DFT results

1. Cs2CdCl4 in C2/m: GGA-PBE magnetic moment 0.00 μB per atom
2. La5CuS4 in Cm, #8: r²SCAN magnetic moment 0.00 μB per atom
3. Ni5I2O12 in P1, #1: r2SCAN+rVV10 formation enthalpy -0.80 eV/atom
4. ordered Cs0.5Rb0.5ScI3 in P6_3/mmc, #194: HSE theoretical minimum direct energy gap 0.94 eV
5. ErPdB4 in Imma, #74: r²SCAN formation enthalpy -0.57 eV/atom
6. rock-salt holmium nitride: r²SCAN formation enthalpy -2.02 eV/atom; vs lab value: formation enthalpy -356 kJ/mol (rock salt)
7. alpha-tin telluride: r²SCAN ρ 6.22 g/cm^3, energy relative to competing phases -110 meV per atom, crystal binding energy relative to isolated atoms 3.03 eV/atom; vs lab value: SnTe (Fm-3m): density 6.15 g/cm³ (solid at the melting point), cohesive energy 568 kJ/mol, or 2.94 eV per atom (heats of formation)
8. WBeB4 in P-6m2, #187: r²SCAN magnetic moment 0.00 μB per atom
9. TlAg5S3 in P6_3/mcm, #193: HSE mean atomic volume 23.7 Å³/atom
10. ordered SrSe0.5S0.5 in R-3m, #166: r2SCANh formation enthalpy -2.45 eV/atom
11. PbPtF6 in R-3, #148: DD-r2SCANH with spin-orbit coupling theoretical energy band gap 5.37 eV
12. Ba3FeO5 in I4/mcm, #140: GGA-PBE ρ 5.75 g/cm^3, energy relative to competing phases 16 meV per atom, crystal binding energy relative to isolated atoms 5.15 eV/atom, Fermi-level density of states 0.49 per eV per atom
13. Sr2CdSnS4 in Pm, #6: r²SCAN formation enthalpy -1.49 eV/atom
14. PdSiBr7 in P-1, #2: r2SCAN+rVV10 theoretical energy band gap 0.08 eV
15. magnesium tin nitride in I4_1/amd, #141: r²SCAN mean atomic volume 11.2 Å³/atom
16. Lu6NiGa2 in Immm, #71: r²SCAN mean atomic volume 23.4 Å³/atom
17. Na3Cr2Ti3O10 in P2/m, #10: r2SCAN+U formation enthalpy -2.71 eV/atom
18. TlCN in R3m: r²SCAN formation enthalpy 0.37 eV/atom
19. ScNbVB6 in P-6m2, #187: r²SCAN mean atomic volume 9.0 Å³/atom
20. Sc2CoRh in Fm-3m, #225: r²SCAN formation enthalpy -0.68 eV/atom
21. BaLaInO4 in P21: HSE theoretical energy band gap 4.22 eV
22. KTiF4 in Cmcm: r2SCAN+rVV10 mean atomic volume 15.4 Å³/atom
23. NbSiSe4Br4 in P-1: HSE theoretical energy band gap 1.80 eV
24. LiCdRe3N6 in R3: HSE theoretical minimum direct energy gap 1.04 eV
25. HfVMoN in P4/nmm, #129: r²SCAN compression modulus 230 GPa
26. K2LiYBi2 in Pmc21: HSE theoretical minimum direct energy gap 1.85 eV
27. PbFeO2 in Imma, #74: r2SCAN+U maximum altermagnetic splitting ΔE_max 0.47 eV, average altermagnetic (AM) splitting of opposite-spin bands 0.057 eV, energy of the lowest non-altermagnetic order relative to the lowest altermagnetic order 2.3 meV per magnetic atom
28. Fe2BrF5 in P4/nbm, #125: r2SCAN+U+rVV10 magnetic moment 0.00 μB per atom
29. Tl3CrBr4Cl in C2/c, #15: r2SCAN+U+rVV10 ρ 6.29 g/cm^3, energy relative to competing phases 39 meV per atom
30. vanadium oxydichloride in Imm2, #44, double counting: following, kelvin: 600: PBEsol+DMFT at 600 K magnetic-ion share of the DOS at whichever edge of that gap has the smaller share 78 %
31. HfTa2V6 in Imma, #74: GGA-PBE ρ 10.07 g/cm^3, crystal binding energy relative to isolated atoms 6.16 eV/atom, Fermi-level density of states 1.93 per eV per atom
32. Sc2Hf4O11 in P1, #1: GGA-PBE mean atomic volume 12.4 Å³/atom